Calculated properties

Calculations on LaBiAl2O6 (Imm2) with r2SCAN meta-GGA yield an average partial charge on lanthanum by Bader partitioning of 2.17 e, an average partial charge on bismuth by Bader partitioning of 1.94 e, an average partial charge on aluminum by Bader partitioning of 2.59 e and an average partial charge on oxygen by Bader partitioning of -1.55 e.
Calculations on Cs2PaUSe6 (Fm-3m) with r²SCAN+rVV10 yield an average partial charge on cesium by Bader partitioning of 0.81 e, an average partial charge on protactinium by Bader partitioning of 2.16 e, an average partial charge on uranium by Bader partitioning of 2.01 e and an average partial charge on selenium by Bader partitioning of -0.96 e.
With r2SCAN meta-GGA, we obtain for Co5ZnGa4 (P4/mmm) an average partial charge on cobalt by Bader partitioning of -0.29 e, an average partial charge on zinc by Bader partitioning of 0.18 e and an average partial charge on gallium by Bader partitioning of 0.31 e.
With r2SCAN meta-GGA, we obtain for Ca3AgGa (Cmcm) an average partial charge on calcium by Bader partitioning of 1.23 e, an average partial charge on silver by Bader partitioning of -1.79 e and an average partial charge on gallium by Bader partitioning of -1.90 e.
With r2SCAN meta-GGA, we obtain for La12MgAl3 (P4/mmm) an average partial charge on lanthanum by Bader partitioning of 0.45 e, an average partial charge on magnesium by Bader partitioning of -0.59 e and an average partial charge on aluminum by Bader partitioning of -1.58 e.
With r2SCAN meta-GGA, we obtain for Sc2Pd3In2 (R-3m) an average partial charge on scandium by Bader partitioning of 1.62 e, an average partial charge on palladium by Bader partitioning of -1.20 e and an average partial charge on indium by Bader partitioning of 0.18 e.
With r2SCAN meta-GGA, we obtain for BaNiGe (C2/m) an average partial charge on barium by Bader partitioning of 1.23 e, an average partial charge on nickel by Bader partitioning of -0.44 e and an average partial charge on germanium by Bader partitioning of -0.79 e.
Calculations on Tl2PaBr4Cl2 (C2/m) with r²SCAN+rVV10 yield an average partial charge on thallium by Bader partitioning of 0.75 e, an average partial charge on protactinium by Bader partitioning of 2.35 e, an average partial charge on bromine by Bader partitioning of -0.63 e and an average partial charge on chlorine by Bader partitioning of -0.67 e.